DFT results

compound & case & functional & remark & result \\
\hline
Ge3≡Ge• dangling bond near the GeO$_{2}$/Ge(110) interface & 0.9 Å from interface 1 on the Ge side & HSE06 hybrid DFT & one site in one model; one charge is only metastable; this method failed its lab check on Si and SiC & defect level (+1/0) above E$_{V}$ of germanium -0.23 eV; E$_{CBM}$(Ge) − ε(+1/0) 0.89 eV; (+1/0) charge transition level above the VBM of amorphous GeO$_{2}$ 2.97 eV; trap level (+1/0) below E$_{C}$ of a-GeO$_{2}$ 2.22 eV \\
oxygen vacancy near the Al$_{2}$O$_{3}$/Ge(001) interface & in amorphous Al$_{2}$O$_{3}$, 6.0 Å from interface 1 (Al$_{2}$O$_{3}$ on the top Ge(001) surface), site bonded to 3 Al & r2SCAN meta-GGA & one site in one model; one charge is only metastable; includes a wider rearrangement of the stack; not converged with the cell's size; a lower structure may be missing; the same calculation in HSE06 missed its lab check & defect level (+2/+1) above E$_{V}$ of germanium 3.28 eV; defect level (+2/0) above E$_{V}$ of germanium 2.21 eV \\
interstitial H near the HfO$_{2}$/Ge(001) interface & 0.2 Å into the amorphous HfO2 from interface 1, the upper (001) face of Ge against HfO2, bonded to 1 O at charge +1, bonded to 1 O at charge -1 & r2SCAN meta-GGA & one site in one model; one charge is only metastable; includes a wider rearrangement of the stack; the H stays a proton, with its electrons on the stack's own atoms; not converged with the cell's size; the same calculation in HSE06 missed its lab check & defect level (+1/0) above E$_{V}$ of germanium 0.65 eV; defect level (+1/-1) above E$_{V}$ of germanium 0.45 eV \\